First-principles data

the reaction Al(CH3)F2* → Al(CH3)F* + F* on Al/Ir-terminated IrAl(110) | optB88-vdW//rev-vdW-DF2 (remark: this method puts whole depositions too far uphill) | ΔE_rxn (species adsorbed separately): 0.70 eV
BN (boron nitride) [F-43m, #216], interstitial Li atom, q = +1, without phonon-carrier scattering | PBEsol (partly with r²SCAN force constants) + T-matrix and Boltzmann transport (remark: the same calculation in r2SCAN missed its lab check on dopants that give free carriers; the defect's scattering is probably a little low) | phonon thermal conductivity at room temperature and a defect density of 1 × 10¹⁷ cm⁻³: 868 W m-1 K-1 | phonon heat conductivity for 1 × 10¹⁸ defects per cubic centimetre at room temperature: 865 W m-1 K-1 | lattice thermal conductivity at room temperature for a defect concentration of 1 × 10¹⁹ cm⁻³: 832 W m-1 K-1 | lattice thermal conductivity κL (300 K, 1e20 defects/cm³): 652 W m-1 K-1 | lattice part of the thermal conductivity at room temperature with 1 × 10²¹ defects per cm³: 343 W m-1 K-1
α-alumina [R-3c, #167], Cu-for-Al substitution, q = -2, Cu relaxed off-site, no electron–phonon scattering, defect density 1e20 cm⁻³ | HSE06 (partly with r²SCAN force constants) + T-matrix and Boltzmann transport (remark: the same calculation in r2SCAN missed its lab check on dopants that give free carriers; the defect's scattering is probably a little low) | average inverse phonon lifetime due to defects at 2 THz: 1.7 ns⁻¹ | average inverse phonon lifetime due to defects at 3 THz: 47 ns⁻¹ | average inverse phonon lifetime due to defects at 4 THz: 110 ns⁻¹ | average inverse phonon lifetime due to defects at 6 THz: 100 ns⁻¹ | average inverse phonon lifetime due to defects at 8 THz: 140 ns⁻¹ | average inverse phonon lifetime due to defects at 12 THz: 180 ns⁻¹
SiO2 on Si0.75Ge0.25(110) biaxially strained to the Si lattice constant, mean line of the regular Si atoms inside the amorphous SiO2 in a stack | r²SCAN ΔSCF on HSE06 geometries (remark: one small model of the interface; the frozen core made Si's shifts 12% too large in test molecules; includes this model's interface dipole) | Si 2p core-level shift with respect to the mean binding energy in the Si0.75Ge0.25 interior: 4.02 eV